Calculated properties

1. monoclinic hafnium oxide in P2₁/c, #14, Au substitutional on Hf (Au(Hf)), charge 0, spin 1/2, about C1 symmetry, nucleus: Hf with 7 O at 2.04 to 2.26 Å, 2.1 Å from the atom with the most spin: PBEsol on HSE06 geometries (remark: this charge is never the stable one; the isotropic part lacks core polarization) isotropic component of the ¹⁷⁷Hf hyperfine tensor -15.6 MHz, axial part (A∥ − A_iso)/2 of the ¹⁷⁷Hf hyperfine tensor -0.57 MHz